BaSrMgSbAs [No. 36]; r2SCAN + SOC; valence spin splitting 0.00 meV; conduction spin splitting 0.00 meV; conduction spin splitting coefficient α 0.07 eV Å
ScNiPdPt [Pmmm]; r²SCAN; shear modulus 80.2 GPa; Young's modulus 209 GPa; Poisson ratio 0.30; density 11.4 g/cm³; hydrostatic bulk modulus 177 GPa; universal anisotropy index 0.43
Zr<sub>2</sub>Ta<sub>4</sub>C<sub>3</sub>P<sub>3</sub> [No. 15]; r²SCAN; field gradient Vzz (Zr) -3.15 ×10²¹ V/m²; field gradient's asymmetry (Zr) 0.40; quadrupole coupling size (Zr) 13.4 MHz; highest NQR line (Zr) 3.91 MHz
CsAg<sub>2</sub>(SeO<sub>3</sub>)<sub>2</sub> [No. 2]; r2SCAN shifted to the HSE06 gap; refractive index at 589 nm (at 48° from a) 1.51; refractive index at 589 nm (at 24° from b) 1.89; refractive index at 589 nm (at 43° from a) 2.10
LiAgRuCl<sub>6</sub> [No. 163]; r2SCAN shifted to the HSE06 gap; refractive index at 589 nm (across c) 2.14; refractive index at 589 nm (along c) 3.37
CoCu [No. 166]; r2SCAN + SOC; orbital moments (spins along c, Co) 0.077 μB; orbital moments (spins along a, Co) 0.075 μB
CsAgBiCl<sub>6</sub> [No. 5]; HSE; computed band gap 1.60 eV
HfSn [No. 198]; r²SCAN; interband ε2 (3 eV) 14; interband ε2 (5 eV) 12
CsSrAsSe4 [P21/m]; r2SCAN+rVV10; electron effective mass 0.69 electron masses
TiP<sub>2</sub> (titanium diphosphide) [No. 140]; r²SCAN; mean Bader basin volume (Ti) 9.4 Å³; mean Bader basin volume (P) 17.9 Å³
Co<sub>2</sub>In<sub>2</sub>Ga [No. 71]; r²SCAN; field gradient Vzz (Co) -2.49 ×10²¹ V/m²; field gradient's asymmetry (Co) 0.69; quadrupole coupling size (Co) 25.3 MHz; highest NQR line (Co) 5.15 MHz; field gradient Vzz (In) 8.37 ×10²¹ V/m²; field gradient's asymmetry (In) 0.53
BaIn<sub>2</sub>ZrF<sub>8</sub> [No. 10]; r²SCAN; r2SCAN gap without the coupling 2.44 eV